Computed values

At the TM level, orthorhombic NiAgIn2 in Imm2 shows a density of states N(E) averaged over approximately E_F ± 0.2 eV of 0.444 states/eV per atom and a mean magnitude of the group velocity on the Fermi surface of 7.275 10⁵ m/s.

At the HSEsol level, a nickel-for-copper substitution (site 9 of 10) in triclinic AgCu19 in P-1 (sublattice concentration 1/38) shows a density of states N(E) averaged over approximately E_F ± 0.4 eV of 0.229 states/eV per atom.

According to HSE06+D3(BJ), a neutral In vacancy (site 5 of 5) in In5Ga3Te4Se4 in Cm (48-atom cell) has a theoretical maximum gap around the Fermi energy of 0.584 eV, a theoretical energy gap between occupied and unoccupied states of 0.000 eV and a largest local magnetic moment (spin contribution) of 0.280 μ_B.

At the OFR2 level, a (110) film of RhZn (about 10 Å thick, with Au for the outermost Rh) (remark: doubtful) shows a density of states N(E) averaged over approximately E_F ± 0.2 eV of 0.427 states/eV per atom.

At the r²SCAN+rVV10 level, the (11-20) face of rhombohedral Sc3C in R-3m (8.2 Å thick) shows a density of states N(E) averaged over approximately E_F ± 0.2 eV of 1.076 states/eV per atom.

At the HSE06+D3(BJ) level, a phosphorus-for-selenium substitution (site 2 of 3) in trigonal TaWSSe3 in P-3m1 (sublattice concentration 1/18) shows an energy of substitution of 1.58 eV.

According to DFT-r2SCAN, the (11-20) face of trigonal Ga3BN2P2 in P3m1 (8.3 Å thick) has a specific surface energy of 0.46 J m-2.

At the DFT-PBEsol level, the (100) face of tetragonal RbCaCl3 in I4/mcm (11.0 Å thick) shows a VBM depth below vacuum of 7.01 eV.

At the DFT-r2SCAN level, Ag substituting for Zn in Rh4NiZnIn2 in P4/mmm (1 in 4) shows a cell parameter a of 4.382 angstrom, a unit-cell parameter c of 6.191 angstrom, a ⟨d_NN⟩ (dopant site, 8-fold coordination) of 2.756 angstrom and a ΔV/V (per-atom volumes) of 0.928 %.

According to SevenNet-0 (machine-learned potential), a neutral magnesium-on-gallium antisite (site 1 of 2) in rhombohedral MgGa2HfO6 in R3 (40-atom supercell, referenced to the pure elements) has an energy of formation of -0.61 eV.

At the HISS level, an yttrium-for-uranium substitution in cubic UIr2 in Fd-3m (sublattice concentration 1/8) shows a density of states N(E) averaged over approximately E_F ± 0.4 eV of 0.621 states/eV per atom, a degree of spin polarisation around E_F of 16.92 % and a largest local magnetic moment (spin contribution) of 2.429 μ_B.

According to r²SCAN+SOC, a lead-for-arsenic substitution in triclinic Ti2NiAs in P-1 (sublattice concentration 1/8) (remark: doubtful: it includes the strain energy of another functional's geometry) has an energy of substitution of 2.98 eV.

At the DFT-r2SCAN level, a neutral phosphorus-on-gallium antisite (next to 2 As and 2 P) in tetragonal Ga3Al4P2As5 in I-4m2 (28-atom supercell, referenced to the pure elements) shows an energy of formation of 2.86 eV.

According to DFT-HSE06, cubic SrSc2O4 in Fd-3m has a theoretical maximum gap around the Fermi energy of 5.328 eV and a theoretical energy gap between occupied and unoccupied states of 5.328 eV.

According to WC, the (100) surface of CoMnS3 in P21/m (11.3 Å film) has a total magnetic moment per atom of 0.50 Bohr magnetons per atom.

At the DFT-PBEsol level, a gold-for-molybdenum substitution in tetragonal TaMoN in P4/nmm (sublattice concentration 1/8) shows an energy of substitution of 2.19 eV.

At the DFT-r2SCAN level, a chromium-for-silicon substitution in full-Heusler MnFe2Si (sublattice concentration 1/8) (remark: doubtful) shows a cell parameter a of 5.573 angstrom, a ⟨d_NN⟩ (dopant site, 8-fold coordination) of 2.410 angstrom and a ΔV/V (per-atom volumes) of 1.381 %.

At the HISS level, a neutral palladium vacancy (next to 5 Ga, 2 Ge and 6 Pd) in rhombohedral Pd4Ga3Ge in R3 (32-atom supercell) shows a density of states N(E) averaged over approximately E_F ± 0.4 eV of 0.174 states/eV per atom.

According to DFT-HSE06, a neutral germanium vacancy in rhombohedral SrNiGe2 in R-3m (32-atom supercell) has a density of states N(E) averaged over approximately E_F ± 0.4 eV of 0.270 states/eV per atom.

At the DFT (LDA) level, trigonal Nb10Si7 in P-31m shows a density of states N(E) averaged over approximately E_F ± 0.4 eV of 0.509 states/eV per atom.

According to r²SCAN+SOC, orthorhombic ThNpO2Se2 in Imma (remark: doubtful) has a density of states N(E) averaged over approximately E_F ± 0.4 eV of 0.158 states/eV per atom.

According to DFT-PBEsol, a zirconium-for-yttrium substitution (18-fold site) in orthorhombic Y2Pd5Cu5 in Pmmm (sublattice concentration 1/4) has a density of states N(E) averaged over approximately E_F ± 0.4 eV of 0.388 states/eV per atom.

According to mBEEF, an antimony-for-arsenic substitution in monoclinic Ga4N3As in Pm (sublattice concentration 1/4) (remark: doubtful: it includes the strain energy of another functional's geometry) has an energy of substitution of 2.15 eV.

According to DFT-HSE06, a neutral arsenic vacancy (next to 3 Mo and 1 Nb) in monoclinic MoNbAs3 in C2/m (30-atom supercell) has a density of states N(E) averaged over approximately E_F ± 0.4 eV of 0.365 states/eV per atom.

According to DFT-PBEsol, monoclinic Sn3Si3N8 in Cc has an electron effective mass m* of 0.32 m_e.

At the DFT-r2SCAN level, a (001) film of AuBi (about 12 Å thick) shows a density of states N(E) averaged over approximately E_F ± 0.2 eV of 0.453 states/eV per atom.

At the DFT-HSE06 level, a neutral magnesium-on-titanium antisite (site 3 of 3) in monoclinic MgTi5Ni6 in C2/m (24-atom supercell) shows a density of states N(E) averaged over approximately E_F ± 0.4 eV of 0.526 states/eV per atom.

According to r²SCAN-L, As substituting for Sb in Sc4C2SbP in P-6m2 (1 in 4) has a density of states N(E) averaged over approximately E_F ± 0.4 eV of 0.237 states/eV per atom.

At the DFT-HSE06 level, hexagonal CeNi2Al3 in P6/mmm shows a density of states N(E) averaged over approximately E_F ± 0.4 eV of 0.536 states/eV per atom.

At the HISS level, a copper-for-ruthenium substitution in tetragonal RuRhNi2Al4 in P4/mmm (sublattice concentration 1/4) shows a density of states N(E) averaged over approximately E_F ± 0.4 eV of 0.292 states/eV per atom.

At the DFT-PBEsol level, the (110) surface of Ca2MgAu in P4/mmm (5.1 Å film) (remark: doubtful) shows a density of states N(E) averaged over approximately E_F ± 0.2 eV of 0.953 states/eV per atom.

According to DFT-r2SCAN, the (100) face of triclinic Na3LiWO5 in P-1 (10.4 Å thick) has a conduction band minimum below the vacuum level of 0.55 eV.